Computed values

With LDA, we obtain for Pb5S4Se in No. 139 (at p = 6 GPa) a lattice constant a of 4.055 angstrom, a unit-cell edge length c of 28.67 angstrom, a D_calc of 8.756 g cm⁻³, an avg. NN distance rNN of 2.846 angstrom, a min. Pb–1NN distance of 2.831 angstrom and a distance from Pb to its farthest first-shell neighbor of 2.933 angstrom. Calculations on CdMg3S2Se2 in No. 35 (biaxial ε∥ = +0.75%, (001) plane) with PBEsol yield a lattice constant a of 8.306 angstrom, a length of lattice vector b of 8.317 angstrom, a unit-cell edge length c of 5.761 angstrom, a D_calc of 3.400 g cm⁻³, an avg. NN distance rNN of 2.498 angstrom and a min. Se–1NN distance of 2.558 angstrom.